Q: What does CCSD(T)//PBE0-D3(BJ) give for the gas-phase reaction WOCl → WO + Cl (remark: spin-orbit coupling is treated only roughly; a ground state's spin is unsure)?
A: The molar reaction enthalpy at 298 K is 423.3 kJ mol⁻¹.

Task: estimate the r2SCAN-D4//ωB97X-D3(BJ) result for SiCl4 + Si2H6 → SiHCl3 + SiH3SiH2Cl (gas-phase ligand exchange) (remark: not checked against measurements).
Answer: ΔH of reaction at 298 K 3.4 kJ mol⁻¹

Q: What does PW6B95-D3(BJ)//ωB97X-D3(BJ) give for Nb(CH3)3Cl2 + AlCl3 → Nb(CH3)2Cl3 + Al(CH3)Cl2 (gas-phase ligand exchange) (remark: not checked against measurements)?
A: The ΔH of reaction at 298 K is -16.0 kJ mol⁻¹.

Q: What does r2SCAN-D4//ωB97X-D3(BJ) give for the gas-phase reaction Si(CH3)3(NHSi(CH3)3) + cyclo[OSiH2OSiH2] → Si(CH3)3(NHSiH2OSiH2OSi(CH3)3) (second reactant: a molecular model of a siloxane ring of two Si; surface modeled: silica) (remark: not checked against measurements)?
A: The ΔH of reaction at 298 K is -163.2 kJ mol⁻¹.